First-principles data

- θ-TaN(0001), with a full layer of NH in the places of the next N, surface N atom (bonded to 3 Ta, and to Ta of the adsorbate; 0.1 Å above the adsorbate-free surface's top heavy atom) beside the adsorbed product of the step N-TaCl4* + H → N-TaCl3* + HCl (earlier: TaCl5 binds at N-H and loses Cl as HCl), coverage 1.12 per nm²: r²SCAN on r²SCAN+rVV10 geometries (remark: an idealized termination; the program warned about the relaxation's electronic state; the product may have lower forms) Bader charge on N in the ground state -1.47 e, N Bader charge (core-hole state, incl. hole charge) -1.28 e
- aminated monoclinic HfO2(001), with 3.8 bridging NH2 and 3.8 bridging OH per nm², then modified (added HF: 5.7 per nm²), recoil ejection of NH3 from the surface, non-covalently held NH3, kicked as one body along the outward normal with 0.6074 eV, N depth 0.73 Å from the topmost atom, 1.06 nm² cell, 0 K, one trajectory: r²SCAN molecular dynamics Δr_max of the slab atoms as the ejected NH3 comes clear 0.43 angstrom
- adsorbed Au monomer on compressively strained Cu(110) (3%, biaxial): RPBE (remark: not checked against measurements) lowest hopping diffusion barrier 0.345 eV, hopping barrier in the direction with the second-lowest diffusion barrier 0.667 eV, activation energy for adatom exchange with a surface atom 0.249 eV
- (0001) surface of α-quartz SiO2 with 9.7 F per nm², etch step (*O)2SiF2 + Cl(g) → (*O)SiClF2 + *O• (Cl• breaking the Si-O back bond, from the Si side), surface area of 1.44 nm² per cell: transition-state theory on rev-vdW-DF2//r²SCAN+rVV10 (remark: r2SCAN+rVV10 missed its lab check on barriers; semilocal DFT tends to lower or remove radicals' barriers) log10 k_ads→TS (s⁻¹) at 25 °C, adsorbed state as reactant -7.9
- free-standing (100) slab of polar orthorhombic (Pca21) ZrO2 with 6 cation layers, polar axis along c, 1×2 supercell, clean surfaces, 1 Ba substituting for Zr in the outermost cation layer, 1 O vacancy, both per 51 Å² supercell: PBEsol on r²SCAN+rVV10 geometries (remark: not checked against measurements; the doped film is only metastable) dopant solution energy per Ba atom, rock-salt BaO consumed and monoclinic ZrO2 released -1.210 eV per Ba, change in vacuum-level discontinuity on dopant incorporation (surface near the dopants minus remote surface) -1.67 eV
- vacancy-compensated Cr-doped Pca2₁ HfO2, Cr on 12.5% of cation sites and vacancies on 3.12% of O sites, cell relaxed to zero stress, single Hf28Cr4O62 SQS, all units switched together via the tetragonal structure: HSE06 on r²SCAN+rVV10 geometries (remark: not checked against measurements; the tetragonal structure is distorted) transition-state energy for polarization switching, relative to the initial polar state 101.0 meV per formula unit
- rutile SnO2 (P42/mnm), Zr on Sn's site, in its lowest form at each charge: HSE06 hybrid DFT (remark: not checked against measurements) formation energy change ΔE_form of the defect in charge state 0 for a -1.5% hydrostatic change in cell volume 50 meV, formation energy change ΔE_form of the defect in charge state 0 for a +1.5% hydrostatic change in cell volume -47 meV, formation energy at -2% (001) biaxial strain relative to the unstrained crystal, q = 0 75 meV, formation energy at +2% (001) biaxial strain relative to the unstrained crystal, q = 0 -56 meV, ΔE^f (q = 0, σ ∥ [100], ε = -1%) 7 meV, ΔE^f (q = 0, σ ∥ [100], ε = +1%) -7 meV
- GaAs(110) slab, initially bare, with F surface coverage of 22.2 atoms per square nanometre, removal of one surface atom as GaF(g), surface area of 1.35 nm² per cell: r²SCAN+rVV10 (remark: not checked against measurements; a rebuilt layer, which a real surface needn't reach; an upper bound) E_removal (easiest site found, any ligands from the surface) 2.77 eV
- amorphous In2O3, O atom (bonded to 3 In at 2.03 to 2.12 Å), quenched sample no. 6, free of defects: LAK on r²SCAN geometries (remark: such values missed their lab check; a learned potential made the glass) ¹⁷O quadrupolar coupling constant C_Q 5.18 MHz
- amorphous indium gallium zinc oxide with an atomic ratio of In:Ga:Zn = 3:1:1, In atom (bonded to 5 O at 2.08 to 2.20 Å), quenched sample no. 6, free of defects: r²SCAN with semicore states (remark: such values missed their lab check, which had only other elements; a learned potential made the glass) ¹¹⁵In quadrupolar coupling constant C_Q 177 MHz
- orthorhombic perovskite PbZrO3 (Pbam), Mn(i) defect, at the chemical-potential limit giving the lowest formation energy, Δμ(Mn) = -1.7 eV (elemental reference): r²SCAN with HSE06 band edges (remark: a lower state may be missing; not checked against measurements) formation energy (charge +4, Fermi level at VBM) -5.62 eV, formation energy (charge +3, Fermi level at VBM) -4.89 eV, formation energy (charge +2, Fermi level at VBM) -2.38 eV, formation energy (charge +1, Fermi level at VBM) 0.90 eV, formation energy (charge 0, Fermi level at VBM) 4.36 eV, formation energy (charge -1, Fermi level at VBM) 7.87 eV
- bilayer of boron phosphide on WSSe (Se-W-S from the bottom) in AbA Bc stacking, stacking written from the bottom layer up, anion sites capitalized, lattice mismatch fully accommodated by strain: rev-vdW-DF2 in Quantum ESPRESSO on VASP's geometries (remark: not checked against measurements; a Janus layer's step is sensitive to this code's pseudopotentials) out-of-plane potential difference (top minus bottom, in vacuum) -475.9 mV
- bilayer of α-In2Se3-type In2S3, upper layer fourfold side up and lower layer fourfold side down, sliding from AbBcA BaCcB to AbBcA CbAaC stacking, ε_biaxial = +2%, registry given bottom first, anions in caps: r²SCAN+rVV10 (remark: not checked against measurements) shear domain-wall energy per unit length in the FK model 0.760 eV/nm, EDW (tensile wall, FK model) 1.381 eV/nm, tensile domain wall thickness in the FK model 5.74 nm
- gas-phase ligand-exchange reaction MoOCl3 + SiH2Cl2 → MoH(O)Cl2 + SiHCl3: PW6B95-D3(BJ)//ωB97X-D3(BJ) (remark: not checked against measurements) ΔHr(T = 298 K) -2.3 kJ mol⁻¹
- α-Al2O3 (R-3c), C on Al's site next to Ga on Al's site, charge +2, spin 1/2, about C1 symmetry, nucleus: Al with 6 O at 1.83 to 1.97 Å, 1.86 Å from the atom with the most spin: r²SCAN on HSE06 geometries (remark: the isotropic part lacks core polarization) ²⁷Al isotropic hyperfine coupling constant -24.0 MHz, ²⁷Al dipolar hyperfine coupling b (A∥ = a_iso + 2b) 0.92 MHz
- a 5-atom Co cluster on bare RuAl(110), lowest form found, unreacted with the surface: RPBE (remark: the same calculation in r2SCAN+rVV10 missed its lab check) Eb = [n E_adatom/slab − E_cluster/slab − (n − 1) E_slab]/n 0.31 eV, energy per metal atom referenced to the bulk phase of the metal 0.60 eV, cohesive energy per atom of the adsorbed cluster, including its bonding to the surface, vs. free atoms (positive = bound) 3.76 eV, energy required to break up into separate 3- and 2-atom clusters on the surface 1.07 eV
- amorphous In-Zn oxide (In:Zn = 1:3), Zn atom (neighbours O at 1.92, 1.93, 1.98 and 2.08 Å; nearest metal In at 2.90 Å; 2.21 Å from the defect) at an O vacancy (charge +2; the missing O was bonded to 1 In and 2 Zn; nearest metals Zn at 2.2 Å, In at 2.2 Å, Zn at 2.2 Å, Zn at 2.5 Å and Zn at 2.8 Å): r2SCAN meta-GGA (remark: such values missed their lab check; a learned potential made the glass) ⁶⁷Zn NMR quadrupolar coupling parameter C_Q 24.7 MHz, asymmetry ηQ of the quadrupole coupling tensor 0.34
- hexagonal AlN (P6_3mc), lattice Al atom given an initial recoil energy, wurtzite, PKA bonded to 4 N, 192-atom supercell at 0 K, recoil along [-0.52 1 -0.48 0.13], 41° from the nearest bond direction, impact parameter 0.4 Å to the Al atom 3.1 Å ahead: r²SCAN molecular dynamics highest kinetic energy reached by any atom except the primary knock-on atom after a recoil of 11.9 eV 2.6 eV, highest kinetic energy reached by any atom except the primary knock-on atom after a recoil of 14.3 eV 2.9 eV, highest kinetic energy reached by any atom except the primary knock-on atom after a recoil of 17.2 eV 3.2 eV, highest kinetic energy reached by any atom except the primary knock-on atom after a recoil of 20.6 eV 3.4 eV, highest kinetic energy reached by any atom except the primary knock-on atom after a recoil of 24.8 eV 3.6 eV, highest kinetic energy reached by any atom except the primary knock-on atom after a recoil of 29.7 eV 4.8 eV
- tetragonal InAlP2 (P-4m2), Na(In) defect, each chemical potential set to the energy per atom of the pure element: r²SCAN with HSE06 band edges (remark: not checked against measurements) E_form (EF at midgap) 1.85 eV, q minimizing the formation energy E_f(q) at EF = Eg/2 above the VBM -2 e
- cubic Mo3Si (Pm-3n), argon trapped by the molybdenum vacancy, Ar coordinated by 10 Mo and 4 Si: r2SCAN meta-GGA shortest argon-molybdenum distance 2.39 angstrom, shortest argon-silicon distance 2.82 angstrom, d(Ar–V_Mo) with the vacancy at the nearest ideal Mo site 0.00 angstrom
- hydroxylated wurtzite ZnO (10-10) with terminal OH, bridging OH and H2O densities of 3.0, 3.0 and 3.0 nm⁻² respectively, reaction O-H* + ZnEt2 → O-ZnEt* + C2H6 (first ligand exchange), A = 1.34 nm² per surface cell: r²SCAN+rVV10 (remark: this method missed its lab check on barriers) activation energy from the adsorbed state 0.48 eV, transition state energy with respect to the isolated reactants -0.36 eV, Eb,rev referenced to the adsorbed products 1.55 eV, overall reaction barrier, maximum energy rise from any state to a subsequent state, including product desorption 0.48 eV
- amorphous Ga-Zn-O with Ga:Zn = 1:2, O atom (bonded to 2 Ga and 1 Zn at 1.83 to 1.96 Å), quenched sample no. 4, free of defects: r²SCAN with semicore states (remark: such values missed their lab check; a learned potential made the glass) ¹⁷O quadrupolar coupling constant C_Q 5.61 MHz
- amorphous Ga-Zn-O with Ga:Zn = 1:1, O atom (bonded to 1 Ga and 2 Zn; 3.05 Å from the defect) at an O vacancy (charge 0; the missing O was bonded to 1 Ga and 3 Zn; nearest metals Zn at 1.6 Å, Ga at 1.6 Å, Zn at 1.8 Å, Ga at 3.0 Å and Zn at 3.0 Å): r2SCAN meta-GGA (remark: such values missed their lab check; a learned potential made the glass) ¹⁷O quadrupolar coupling constant C_Q 3.39 MHz, asymmetry ηQ of the quadrupole coupling tensor 0.73
- NiSi (Pnma), As-O pair (As on Si's site and O off-centre on a vacant Ni site), MnP type structure, 96-site supercell, 2.91 Å apart, on lattice sites 2.26 Å apart, sharing no host neighbours, O beside 3 Si: r2SCAN meta-GGA relaxation volume change ΔV_rel on pairing -0.8 Å3, max. displacement of a matrix atom 0.30 angstrom, Bader charge on As -0.13 e, shortest arsenic-nickel distance 2.39 angstrom, offset Δr(As) from the lattice site 0.19 angstrom, Bader charge on O -1.73 e